Computed values

PBEsol gives Sr4Cd4SiGe3 (I4mm, tetragonal) an energy of formation of -0.46 eV/atom.

r2SCAN predicts that Na2HgBr2I2 (P1, triclinic) (on the lattice of Ag2HgBr2I2) has a lowest optical phonon at the zone centre (negative if imaginary) of 29.81 cm⁻¹.

WC gives Ca2ZnO3 (P-3m1, trigonal) a calculated band gap of 3.05 eV.

HSE06 gives TiAuIn (P6_3/mmc, hexagonal) an elastic constant C33 of 208.6 GPa, an elastic constant C44 of 35.04 GPa, a Poisson's ratio (Hill average) of 0.333, a longitudinal speed of sound in a polycrystal of 4.200 km/s, a transverse speed of sound in a polycrystal of 2.103 km/s and an elastic Debye temperature of 266.0 K.